First-principles data

crystal, symmetry, method, result
monoclinic CuBi2ReO6, "C2/m, No. 12", BEEF-vdW, volume 14.2 Å³/atom
monoclinic Cs2KInBr3Cl, "Pm, No. 6", HLE16, mean electron effective mass 0.92 m_e
tetragonal Ti5Ir, "P4/mmm, No. 123", HSE06, bulk modulus 147 GPa
YHfZn2, P4/mmm, PBEsol, "resistivity times mean free path, ρλ (mean over directions) 17.39 10⁻¹⁶ Ω m²; resistivity times mean free path, ρλ (in the basal plane) 14.38 10⁻¹⁶ Ω m²; resistivity times mean free path, ρλ (along c) 29.88 10⁻¹⁶ Ω m²; Poisson's ratio (Hill average) 0.303; longitudinal speed of sound in a polycrystal 4.158 km/s; transverse speed of sound in a polycrystal 2.212 km/s"